Sc<sub>2</sub>TiRu<sub>3</sub>Si<sub>3</sub> [Amm2, No. 38] by r²SCAN+rVV10 → theoretical band gap 0.0 eV
SnZrBr<sub>6</sub> [C2/m, No. 12] by rVV10 (remark: without LO-TO splitting) → top optical phonon 209 cm-1
RuIrNi<sub>2</sub>Al<sub>4</sub> [R-3m, No. 166], neutral missing Ir atom, 32-atom supercell by r2SCAN → mean outward shift of the defect site's first shell of neighbours -0.074 Å, largest shift of a host atom 0.074 Å
Bi2WO6 [Aea2], Mo substituting for W, 1 in 4 by HSE06 → lattice constant a 5.511 Å, lattice constant b 16.62 Å, lattice constant c 5.563 Å, mean distance from the doped site to its 4 nearest neighbours 1.795 Å, change in volume per atom 0.288 %